Calculations on CdZnSnSe4 in I-4 (+1% biaxial strain in the (001) plane) with PET-MAD-S 1.6 (machine-learned potential) yield an average volume per atom of 27.7 A^3/atom. Calculations on Cu2ScAlSe4 in #121 (+1.5% biaxial strain in the (001) plane) with DFT-PBEsol yield an average volume per atom of 22.5 A^3/atom. With DFT-r2SCAN, we obtain for Y2RhSi2 in P4/mbm an average volume per atom of 19.1 A^3/atom. With mBEEF, we obtain for LaP2O4I in #123 (remark: doubtful: it relaxed to a cell whose proportions differ from the given one's by over 8%) an average volume per atom of 17.6 A^3/atom. Calculations on LaSn2Sb in #123 with rev-vdW-DF2 yield an average volume per atom of 27.6 A^3/atom. Calculations on BeZnGeSiAs4 in #82 with SevenNet-0 (machine-learned potential) yield an average volume per atom of 21.3 A^3/atom. Calculations on Ru5Ni in P-6m2 (+3.6% uniaxial strain along [1-100]) with mBEEF yield an average volume per atom of 13.1 A^3/atom. With GAM, we obtain for Ag5Cu in #47 an average volume per atom of 18.2 A^3/atom. With HISS, we obtain for TaRu3 in P63/mmc an average volume per atom of 14.2 A^3/atom. With HSE12s, we obtain for HfTaW2Si2 in #42 an average volume per atom of 15.5 A^3/atom. Calculations on Ga4AlSb5 in I-4m2 with optB88-vdW yield an average volume per atom of 30.5 A^3/atom. Calculations on MgCd2Pd3Zn2 in #71 with DFT-r2SCAN yield an average volume per atom of 16.0 A^3/atom. With BEEF-vdW, we obtain for Cd3Zn2S4Se in R3m (-0.5% uniaxial strain along [11-20]) an average volume per atom of 24.7 A^3/atom. Calculations on NaZnCdGaO4 in I-4 with DFT-HSE06 yield an average volume per atom of 13.4 A^3/atom. With vdW-DF2, we obtain for ordered MgS0.5Se0.5 in #115 (-1.2% uniaxial strain along [001]) an average volume per atom of 26.1 A^3/atom. With rVV10, we obtain for Zr2SnPtSe8 in #156 (+2% biaxial strain in the (0001) plane) an average volume per atom of 25.8 A^3/atom.